First-principles data

crystal  case  functional  shortest bond from adsorbate Ir to surface B [Å]  shortest bond from adsorbate Ir to surface Ir [Å]  shortest bond from adsorbate C to surface Ir [Å]  Ir-C bond length within the adsorbate [Å]  longest C-O bond length within the adsorbate [Å]  Ir-O bond length within the adsorbate [Å]
Ir(hfac)(CO)2 adsorbed on Ir(211) precovered with 2.2 B per nm²  1.82 nm² cell, hfac: hexafluoroacetylacetonate  rev-vdW-DF2  2.02  2.71  1.94  2.13  1.28  2.05